methylated amorphous SiO2 (a model of SiOCH), with 2.8 Si-CH3 and 1.4 OH per nm², tris(tert-butoxy)(hydroxy)silane adsorbed, 1.45 nm² cell by r²SCAN+rVV10 (remark: one patch of a glass that a learned potential made; the slab may have a lower form) -> difference in cell dipole moment, after minus before adsorption (positive if its positive end points outward) 0.18 e Å, vibrational zero-point term in the adsorption energy 0.06 eV, molar entropy of adsorption (harmonic) at 250 °C and 1 bar -230 J/(mol K)